Computed values

According to RPBE//rev-vdW-DF2, an adsorbed layer of 1,3-C6H8 on Ru(0001) (1.59 nm² cell, chd: 1,3-cyclohexadiene) (remark: not checked against measurements) has a mean adsorption energy per adsorbate at 0.6 per nm² (negative values mean binding) of -0.75 eV, a mean adsorption energy per adsorbate at 1.3 per nm² (negative values mean binding) of -0.60 eV, a mean adsorption energy per adsorbate at 1.9 per nm² (negative values mean binding) of -0.49 eV, a mean adsorption energy per adsorbate at 2.5 per nm² (negative values mean binding) of -0.34 eV and a mean adsorption energy per adsorbate at 4.4 per nm² (negative values mean binding) of 0.81 eV.
At the r²SCAN+rVV10//rev-vdW-DF2 level, the reaction Mo((CH3)3CN)2(N(CH3)2)2(g) + 2 SiH4(g) → MoSi2(s) + (CH3)3CNH2(g) + CH3C(CH2)CH3(g) + 2 CH3NCH2(g) + 3 H2(g) + NH3(g) (remark: this method missed its lab check, putting depositions too far uphill) shows an electronic energy change of the reaction, ΔE of -0.23 eV, a reaction free energy at 200 °C with each gas at 1 bar of -3.64 eV, a reaction free energy at 300 °C with each gas at 1 bar of -4.31 eV and a reaction free energy at 400 °C with each gas at 1 bar of -4.99 eV.
According to r²SCAN on r²SCAN+rVV10 geometries, an O atom (bonded to N, and to Al of the surface) of intact adsorbed Co(CO)3(NO) on clean NiAl(110) surface (θ = 1.08 nm⁻²) has a Q_Bader of O (ground state) of -0.88 e, a QTAIM charge of O in the presence of the core hole, including the hole's charge of -0.57 e and a ΔN_Bader of the adsorbate (core-hole state minus ground state, overestimates charge transfer) of 0.71.
According to HSE06, the vacancy–oxygen complex (V_C–O_C) in 4H-CSi (4H polytype, charge -1, spin 1/2, on the hexagonal site of C and the quasi-cubic site of C, about Cs symmetry, nucleus: C with 4 Si at 1.88 to 1.97 Å, 4.01 Å from the atom with the most spin, mean of 2 alike) has a smallest-magnitude principal component of the carbon-13 HFC tensor of 35.2 MHz, a ¹³C hyperfine tensor eigenvalue with the second-largest absolute value of 35.8 MHz, a principal ¹³C hyperfine coupling constant of largest magnitude of 43.2 MHz and a core-polarization correction to the ¹³C Fermi-contact hyperfine coupling of -1.76 MHz.
According to r²SCAN, an interstitial palladium atom (Pdᵢ) in ferroelectric orthorhombic HfO₂ (at the lowest point of the migration energy curve) (remark: a rival form or path lies close; not checked against measurements) has a relaxation volume in charge state +2 with the Fermi level at the valence band maximum of 18.3 Å^3 and a relaxation volume in charge state +2 with the Fermi level at the conduction band minimum of 21.8 Å^3.
According to r²SCAN+rVV10, the reaction O-Ti(OiPr)3* + O3 → O-Ti(OiPr)2(OCMe2-OOOH)* (oxidant's insertion; following O-H* + Ti(OiPr)4 → O-Ti(OiPr)3* + iPrOH; the grafted Ti is bonded to one O and one OH of the surface) on hydroxylated anatase TiO₂(001), OH_t density = 4.7 nm⁻² (t = terminal) (A = 1.28 nm² per surface cell) has a d(C–O) at the TS (bond formed) of 3.73 Å, a d(H–O) at the TS (bond formed) of 1.42 Å, a TS bond length of the C–H bond that is cleaved of 1.21 Å and a minimum possible magnitude of the imaginary frequency at the saddle point of 181 cm^-1.
According to ωB97M-V//r²SCAN+rVV10, (ethylcyclopentadienyl)(pyrrolyl)ruthenium adsorbed on amorphous Al₂O₃ with 7.2 OH/nm² (A = 1.11 nm² per cell) (remark: not checked against measurements; one patch of a glass that a learned potential made; the slab has a lower form) has an adsorption energy of the intact molecule, negative when bound of -2.09 eV.
According to r²SCAN on r²SCAN+rVV10 geometries, a surface Zn atom (bonded to 4 O; 1.9 Å below the adsorbate-free surface's top heavy atom) beside reacted SiCl4 (split into Cl3Si (on O) and Cl (on Ga)) on amorphous InGaZnO4 with 6.9 OH per nm² (coverage 0.86 per nm²) (remark: one small patch, and a learned potential made the glass; the surface is metastable, as it has a lower form; other products may be lower) has a Q_Bader of Zn (ground state) of 1.31 e and a QTAIM charge of Zn in the presence of the core hole, including the hole's charge of 1.91 e.
According to r²SCAN, interstitial carbon diffusion in Mo [Im-3m] (remark: this method missed its lab check on diffusivities) has a 3D migration energy barrier Em without zero-point correction of 1.34 eV and a zero-point-corrected energy barrier to three-dimensional migration of 1.30 eV.
According to optB88-vdW//r²SCAN+rVV10, the reaction Hf(OiPr)4 → Hf(OiPr)3* + OiPr* (Hf(OiPr)4 = tetraisopropoxohafnium) at a full inhibitor layer of bis(dimethylamino)dimethylsilane (bound by SiMe2(NMe2)2 → SiC4H12N* + C2H6N*; 1.3 per nm²) on clean tungsten (110) surface (A = 1.48 nm² per cell) (remark: not checked against measurements; the inhibitors move aside, over an unknown barrier) has a ΔE_rxn (separated reactants → adsorbed products) of 0.31 eV.
According to RPBE//rev-vdW-DF2, β-SiZr [Cmcm] has a harmonic formation enthalpy at 298 K of -0.919 eV atom⁻¹.
At the r²SCAN with semicore states level, an O atom (bonded to 4 Ga at 1.90 to 2.11 Å) in Ga₂O₃ in the amorphous state (pristine, quenched model 1) (remark: such values missed their lab check; a learned potential made the glass) shows a C_Q(¹⁷O) of 1.83 MHz.
At the HSE06 level, the carbon–vacancy pair (V_Ge–C_Ge) in Ge (N↑ − N↓ equivalent to 2 μB at q = -2 and 1 μB at q = -3) (remark: the spin is unsure; less sure for a partly filled level; depends on the cell's size) shows a generalized coordinate change ΔQ, charge states -2/-3 of 1.73 amu^½ Å and a largest single-atom relaxation between charge states -2 and -3 of 0.07 Å.
At the r²SCAN+rVV10//rev-vdW-DF2 level, the surface reaction TaI* + H* → Ta* + HI* on the Si-terminated TaSi₂(10-12) surface (remark: the same calculation in rev-vdW-DF2 missed its lab check) shows an activation energy relative to the separately adsorbed reactants of 2.98 eV.
According to r²SCAN + Boltzmann transport with a constant relaxation time, NbOsTe₄ [Pmn2₁] (r²SCAN geometry, a < b < c setting) (remark: this method missed its lab check on Hall coefficients for a constant mean free path; without dispersion, so weakly bound layers or chains may lie too far apart; so anisotropic that a polycrystal's value can lie far from the mean) has a weak-field ordinary Hall coefficient at 295 K with the magnetic field along the a axis of 34.0 ×10⁻¹⁰ m³/C, an ordinary low-field Hall coefficient RH for B ∥ b at 295 K (negative for electrons) of 20.6 ×10⁻¹⁰ m³/C, a low-field ordinary RH (295 K, H ∥ c) of 18.5 ×10⁻¹⁰ m³/C and an ordinary RH at 295 K (low-field limit, directional average, negative if electron-like) of 24.4 ×10⁻¹⁰ m³/C.
According to HSE06 on r²SCAN geometries, an O atom (of a hydroxyl; neighbours In at 2.27 Å (which has 6 O), In at 2.31 Å (5 O), In at 2.41 Å (5 O); H at 0.979 Å; 0.98 Å from the defect) at interstitial H (charge -1; as a hydroxyl; nearest metals In at 2.6 Å, In at 2.7 Å, In at 2.7 Å, Zn at 2.9 Å and Zn at 3.1 Å) in amorphous In-Zn oxide (In:Zn = 1:1) (remark: such values missed their lab check; a learned potential made the glass; metals trap two of the electrons, and in HSE06 such forms are almost never as stable as charge +1; includes a lasting rearrangement of the glass) has a C_Q(¹⁷O) of -5.39 MHz and a ηQ of 0.49.
At the LAK on r²SCAN geometries level, a Zn atom (neighbours O at 1.94, 2.00, 2.03, 2.07 and 2.12 Å; nearest metal Ga at 2.72 Å; 3.64 Å from the defect) at interstitial H (charge 0; as H on metal; nearest metals Zn at 1.7 Å, Ga at 1.9 Å, In at 2.9 Å, Ga at 3.1 Å and In at 3.1 Å) in In-Ga-Zn oxide (amorphous, 2:2:1 metal atomic ratio) (remark: a learned potential made the glass; the structure isn't a minimum in HSE06; the isotropic part lacks core polarization; this form is never the stable one in HSE06) shows an isotropic ⁶⁷Zn hyperfine coupling constant of -4.5 MHz, a principal ⁶⁷Zn HFCC (smallest in magnitude) of -1.5 MHz, a zinc-67 principal hyperfine parameter A of intermediate magnitude of -4.7 MHz and a principal ⁶⁷Zn HFCC (largest in magnitude) of -7.2 MHz.
At the harmonic transition-state theory on rev-vdW-DF2 level, the reaction CH₃OH* + F* → CH₃O* + HF* on Ir(111) precovered with 11.6 F per nm² (in-plane cell area 1.03 nm²) (remark: this method missed its lab check on clean surfaces' barriers; only an estimate, as no saddle converged; may be too fast, as any rise to the separated fragments isn't counted) shows a lg(kf/s⁻¹) at 200 °C, site-normalised, unit coverages of 8.9, a lg(kf/s⁻¹) at 300 °C, site-normalised, unit coverages of 9.7 and a lg(kf/s⁻¹) at 400 °C, site-normalised, unit coverages of 10.2.
At the r²SCAN + dilute-defect thermodynamics level, the silicon self-interstitial (Siᵢ) in Rh₂Si [Pnma] (remark: not checked against measurements; a host atom left its site as it relaxed; may depend on the cell's size) shows an effective defect formation energy in the stoichiometric compound at low temperature of 4.14 eV.
At the scalar-relativistic CCSD(T) level, the Ga + Br system (two neutral atoms in free space) (zero of energy at infinitely separated atoms, lowest electronic state obtained) (remark: not checked against measurements) shows an interatomic potential at 0.8 Å of 315.1 eV, an interatomic potential at 0.9 Å of 187.3 eV, an interatomic potential at 1 Å of 116.2 eV, an interatomic potential at 1.1 Å of 74.07 eV, an interatomic potential at 1.2 Å of 47.54 eV and an interatomic potential at 1.3 Å of 30.12 eV.
At the LAK + Landauer transport level, W segregated at the fcc Cu Σ5 (310)[001] symmetric tilt GB (taking the place of copper atoms, 2.47 solute atoms per square nanometre) (remark: the same calculation in r2SCAN missed its lab check on pure metals' clean boundaries; may not be converged) shows an added area-specific resistance vs. the undoped boundary of 0.49 fΩ m², an area-normalized resistance of 0.647 fΩ m², a mean electron reflectance of 42.5 % and a Landauer conductance per unit area of 0.6572 ×10¹⁵ S/m².
According to ωB97M-V//ωB97X-D3(BJ), Br atom loss from gas-phase BHBr⁻ to give BH⁻ (remark: not checked against measurements) has a ΔE of dissociation at 0 K of 4.33 eV.
At the transition-state theory on ωB97M-V//PBE0-D3(BJ) level, the gas-phase reaction W(OtBu)6 + NH3 → W(NH2)(OtBu)5 + tBuOH (remark: not checked against measurements; the barrier from the reactants' complex may be much higher) shows a log10(k_obs/s⁻¹) under pseudo-first-order conditions, 100 Pa co-reactant, 200 °C of -20.2, a log10(k_obs/s⁻¹) under pseudo-first-order conditions, 100 Pa co-reactant, 300 °C of -16.5 and a log10(k_obs/s⁻¹) under pseudo-first-order conditions, 100 Pa co-reactant, 400 °C of -13.9.
At the HSE06 on r²SCAN geometries level, β-Ga2O3 (C2/m) with W on 4.17% of the Ga sites (1.6×10²¹ cm⁻³) (periodic array of neutral dopants, site beside 6 O, at the undoped r2SCAN lattice, site symmetry m, no spin-orbit coupling) (remark: not checked against measurements) shows a doping-induced valence band edge shift (aligned at the host cores) of -0.030 eV, an unfolded weight at the valence band edge Ev of 98 %, a W contribution to the valence band maximum of 0.1 %, a spin splitting at the top of the valence band (E_minority − E_majority) of 0.032 eV, a conduction-band shift ΔEc relative to the undoped crystal, aligned at the host cores of 0.120 eV and a spectral weight retained by the conduction band edge of 93 %.